a-SiO₂ functionalized with OH at 4.1 groups/nm², C atom (in C6H14NSi; bonded to 2 H, N and C; one of 2 alike) of the adsorbed product of the step O-H* + SiMe3(NC4H8) → O-SiMe2(NC4H8)* + CH4, surface coverage 0.69 nm⁻²
functional: PBEsol ΔSCF on r2SCAN+rVV10 geometries
remark: not checked against measurements; one small patch, and a learned potential made the glass; the surface is metastable, as it has a lower form; the product may have lower forms
core-level C 1s binding-energy shift (relative to C bonded to 2 H, N and C in gaseous SiMe3(NC4H8)): -0.06 eV

the reaction Ru(PhEt)* → Ru* + PhEt* on Ru(10-11), PhEt: ethylbenzene
functional: RPBE//rev-vdW-DF2
remark: close to its periodic image, so may depend on the cell's size; DFT didn't follow the whole path
barrier height from the adsorbed reactant to the transition state: 1.69 eV

Ti (single atom) / free-standing pristine 1L 1H-MoS₂, landing site, 81 atoms in the sheet supercell
functional: r2SCAN+rVV10
E_HOMO − E_vac (atom side): -4.18 eV
energy of the lowest unoccupied state referenced to the atom-side vacuum level: -3.89 eV

HfN (space group Fm-3m), in shear on (001) along [110], other stresses relaxed
functional: r2SCAN
remark: this method missed its lab check
ideal shear strength τ_max (first peak of true stress vs. strain): 30.8 GPa
theoretical shear strength normalised by the shear modulus: 0.231